Computed values

r2SCAN run on GeSc4Te3 (Cmmm, orthorhombic) finished: average vibrational frequency of the scandium atoms = 173 cm-1, average vibrational frequency of the germanium atoms = 168 cm-1, average vibrational frequency of the tellurium atoms = 109 cm-1
r2SCAN run on BBaBiO4 (Pnma, orthorhombic) finished: average vibrational frequency of the barium atoms = 101 cm-1, average vibrational frequency of the bismuth atoms = 108 cm-1, average vibrational frequency of the boron atoms = 890 cm-1, average vibrational frequency of the oxygen atoms = 431 cm-1
r2SCAN run on AsSb3Zr5 (P63/mcm, hexagonal) finished: average vibrational frequency of the zirconium atoms = 150 cm-1, average vibrational frequency of the antimony atoms = 134 cm-1, average vibrational frequency of the arsenic atoms = 182 cm-1
r2SCAN run on BiCaLaO6Sr (Pc, monoclinic) finished: average vibrational frequency of the strontium atoms = 130 cm-1, average vibrational frequency of the calcium atoms = 250 cm-1, average vibrational frequency of the lanthanum atoms = 125 cm-1, average vibrational frequency of the bismuth atoms = 163 cm-1, average vibrational frequency of the oxygen atoms = 365 cm-1
r2SCAN+rVV10 run on Bi2Te3 (bismuth telluride) (R3m, rhombohedral) finished: average vibrational frequency of the bismuth atoms = 69 cm-1, average vibrational frequency of the tellurium atoms = 90 cm-1
r2SCAN+rVV10 run on VO(S2O7)(SO4) (P-1) finished: average vibrational frequency of the vanadium atoms = 347 cm-1, average vibrational frequency of the sulfur atoms = 593 cm-1, average vibrational frequency of the oxygen atoms = 492 cm-1
r2SCAN run on Ti6Ni7Al16 (Fm-3m) finished: average vibrational frequency of the titanium atoms = 202 cm-1, average vibrational frequency of the nickel atoms = 198 cm-1, average vibrational frequency of the aluminum atoms = 308 cm-1
r2SCAN+U run on BiCoO6Se (P-31c, trigonal) finished: average vibrational frequency of the bismuth atoms = 92 cm-1, average vibrational frequency of the cobalt atoms = 351 cm-1, average vibrational frequency of the selenium atoms = 321 cm-1, average vibrational frequency of the oxygen atoms = 473 cm-1
r2SCAN run on Bi2MgO4 (C2/m) finished: average vibrational frequency of the bismuth atoms = 109 cm-1, average vibrational frequency of the magnesium atoms = 288 cm-1, average vibrational frequency of the oxygen atoms = 380 cm-1
r2SCAN+rVV10 run on Mn2PS6 (P-31m, trigonal) finished: average vibrational frequency of the manganese atoms = 247 cm-1, average vibrational frequency of the phosphorus atoms = 300 cm-1, average vibrational frequency of the sulfur atoms = 271 cm-1
r2SCAN run on Bi3Ga5O12 (bismuth gallium oxide) (Ia-3d, cubic) finished: average vibrational frequency of the bismuth atoms = 94 cm-1, average vibrational frequency of the gallium atoms = 238 cm-1, average vibrational frequency of the oxygen atoms = 418 cm-1
r2SCAN run on SrZnSn (P63/mmc) finished: centroid of the phonon DOS = 111 cm-1, Debye temperature from the mean phonon frequency = 212 K, widest phononic band gap = 18 cm-1, zero-point energy (ZPE) = 20.6 meV/atom, c_v at 298 K = 0.268 J/g·K
r2SCAN run on AsFMgSr (P4/nmm, tetragonal) finished: average vibrational frequency of the strontium atoms = 118 cm-1, average vibrational frequency of the magnesium atoms = 259 cm-1, average vibrational frequency of the arsenic atoms = 145 cm-1, average vibrational frequency of the fluorine atoms = 240 cm-1
r2SCAN+rVV10 run on BaYAgSe3 (Cmcm) finished: average vibrational frequency of the silver atoms = 93 cm-1, average vibrational frequency of the barium atoms = 80 cm-1, average vibrational frequency of the yttrium atoms = 132 cm-1, average vibrational frequency of the selenium atoms = 135 cm-1
r2SCAN+U run on CeBr3 (cerium bromide) (P63/m, hexagonal) finished: average vibrational frequency of the cerium atoms = 98 cm-1, average vibrational frequency of the bromine atoms = 108 cm-1
r2SCAN run on Pr-Pd-Zn compound PrPdZn (P-62m, hexagonal) finished: average vibrational frequency of the praseodymium atoms = 97 cm-1, average vibrational frequency of the palladium atoms = 98 cm-1, average vibrational frequency of the zinc atoms = 112 cm-1